beta-Ge3N4, substitutional Ni impurity at the Ge site (NiGe), 1 of 18 replaced by DD-RSH-CAM → calculated gap between filled and empty levels 1.114 eV, net spin moment of the cell 4 μB, largest spin moment on one atom 2.277 μB
orthorhombic Mg2PN3 [Cmc2_1, No. 36], substitutional Mn impurity at the P site (MnP), 1 of 6 replaced by HLE16 → net spin moment of the cell 2.001 μB, largest spin moment on one atom 2.444 μB
orthorhombic CdWSe4 [Pnc2, No. 30] by AM05 → density of states within about 0.4 eV of the Fermi level 0.409 states/eV per atom
tetragonal MgY2AlN [P4/mmm, No. 123], neutral missing Y atom (VY), 30-atom host supercell by DFT (PBEsol) → density of states within about 0.4 eV of the Fermi level 0.470 states/eV per atom
monoclinic Zr6N5 [C2/m, No. 12], (110)-oriented surface, 4.6 Å thick film by HISS → calculated band gap 0.00 eV
cubic NH4At [P-43m, No. 215], (110)-oriented surface, 15.4 Å thick film by HISS → electron affinity 2.16 eV
monoclinic Mg3Cd3S4Te2 [Pm, No. 6], neutral missing S atom (VS) (next to 3 Cd and 1 Mg), supercell size: 24 atoms, reference: pure elements by DFT (r2SCAN) → formation energy 3.18 eV
tetragonal TiPtS4 [I4_1md, No. 109] by mBEEF → density of states within about 0.4 eV of the Fermi level 0.409 states/eV per atom
triclinic PdSiGe2P2 [P1, No. 1] by WC (remark: doubtful: it includes the strain energy of another functional's geometry) → energy of mixing from PdSi3P2 and PdGe3P2 in the P1 structure 13.30 meV/atom
InPd4Sb3 [Imm2], (010) surface, 16.8 Å film by hybrid DFT (HSE06) → calculated band gap 0.00 eV
cubic ordered Mo3Sb0.5As0.5 [Pm-3, No. 200] by SevenNet-0 (machine-learned potential) → volume 15.9 Å³/atom
tetragonal AgCu7 [I4/mmm, No. 139] by DFT-LDA (remark: doubtful: it includes the strain energy of another functional's geometry) → formation energy 0.05 eV/atom
α-cristobalite BeF2 [P41212], (001) surface, 6.6 Å film by WC → electron affinity 1.69 eV
monoclinic Sc3GeTe2 [C2/c, No. 15], substitutional Si impurity at the Ge site (SiGe), 1 of 6 replaced by r²SCAN+rVV10 → substitution energy 0.39 eV
Sr2Zn3Al5 [P-4m2], neutral Al vacancy (site 3 of 4), 30-atom cell, from the pure elements by DFT (r2SCAN) → formation energy 1.36 eV
rhombohedral K4ZnSb2 [R-3m, No. 166], (10-10)-oriented surface, 5.1 Å thick film by r²SCAN+D3(BJ) → ionization potential 1.92 eV